First-principles data

amorphous GaZnO_x (Ga/Zn = 1/5), Zn atom (neighbours O at 1.90, 1.94, 1.98 and 2.11 Å; nearest metal Zn at 2.92 Å; 2.33 Å from the defect) at interstitial H (charge +1; as a hydroxyl; nearest metals Zn at 2.3 Å, Zn at 2.4 Å, Zn at 2.4 Å, Ga at 2.6 Å and Zn at 3.1 Å) by LAK on r²SCAN geometries (remark: such values missed their lab check; a learned potential made the glass; includes a lasting rearrangement of the glass) → C_Q(⁶⁷Zn) 22.1 MHz, quadrupolar asymmetry parameter ηQ 0.75
a-InGaZnO (In:Ga:Zn = 2:1:3), Zn atom (bonded to 4 O; 3.93 Å from the defect) at two interstitial H from a split H2 (charge 0; as one H on metal and a hydroxyl; the metals nearest to either H are Zn at 1.7 Å, Zn at 1.8 Å, Zn at 2.2 Å, In at 2.6 Å and In at 2.8 Å) by LAK on r²SCAN geometries (remark: such values missed their lab check; a learned potential made the glass) → C_Q(⁶⁷Zn) 23.6 MHz
amorphous InZnO_x (In/Zn = 1/5), Zn atom (bonded to 4 O at 1.93 to 2.00 Å), defect-free, quenched sample 3 by LAK on r²SCAN geometries (remark: such values missed their lab check; a learned potential made the glass) → C_Q(⁶⁷Zn) 10.1 MHz
amorphous Ga-Zn oxide (Ga:Zn = 1:2), Zn atom (bonded to 3 O; to 4 O without the defect; 2.84 Å from the defect) at interstitial H (charge -1; as a hydroxyl; nearest metals Zn at 2.5 Å, Zn at 2.6 Å, Ga at 2.7 Å, Zn at 2.7 Å and Ga at 2.7 Å) by LAK on r²SCAN geometries (remark: such values missed their lab check; a learned potential made the glass; metals trap two of the electrons, and in HSE06 such forms are almost never as stable as charge +1; includes a lasting rearrangement of the glass) → C_Q(⁶⁷Zn) 49.5 MHz